parallel bilayer of BN in Ab Ab stacking, layers pressed together at 1 GPa, registry given from bottom to top, anions as capital letters | HSE06-D3(BJ) on r²SCAN+rVV10 geometries (remark: not checked against measurements; sensitive to the layer spacing, which this method didn't relax) | energy (enthalpy) relative to Ab Bc stacking 30.98 meV per unit cell